{"formula": "TlNpSe₂F", "sg": "No. 11", "xc": "r2SCAN+rVV10", "sizes of spin moments (with spin-orbit coupling, Np) [μB]": 2.40}
{"formula": "U2CoC2H", "sg": "Immm", "xc": "DFT-r2SCAN", "sizes of spin moments (with spin-orbit coupling, U) [μB]": 1.16, "sizes of spin moments (with spin-orbit coupling, Co) [μB]": 0.99, "net spin moment (with spin-orbit coupling) [μB per formula unit]": 2.13}
{"formula": "CsCrPuO₆", "sg": "No. 74", "xc": "DFT-r2SCAN", "sizes of spin moments (with spin-orbit coupling, Cr) [μB]": 1.59, "sizes of spin moments (with spin-orbit coupling, Pu) [μB]": 1.27, "net spin moment (with spin-orbit coupling) [μB per formula unit]": 2.95}
{"formula": "Bi2CoPdO6", "sg": "P21/c", "xc": "r2SCAN+U", "sizes of spin moments (with spin-orbit coupling, Co) [μB]": 2.55}
{"formula": "NiPuBr₆", "sg": "No. 12", "xc": "r2SCAN+U+rVV10", "sizes of spin moments (with spin-orbit coupling, Ni) [μB]": 1.63, "sizes of spin moments (with spin-orbit coupling, Pu) [μB]": 3.87}
{"formula": "PtCrO₄", "sg": "No. 109", "xc": "DFT-r2SCAN", "sizes of spin moments (with spin-orbit coupling, Cr) [μB]": 1.94, "net spin moment (with spin-orbit coupling) [μB per formula unit]": 2.02}
{"formula": "Nb6CoSn2", "sg": "P-62m", "xc": "DFT-r2SCAN", "sizes of spin moments (with spin-orbit coupling, Co) [μB]": 0.59}
{"formula": "LiSc₃Pa₃S₈", "sg": "No. 166", "xc": "DFT-r2SCAN", "sizes of spin moments (with spin-orbit coupling, Pa) [μB]": 0.91, "net spin moment (with spin-orbit coupling) [μB per formula unit]": 3.91}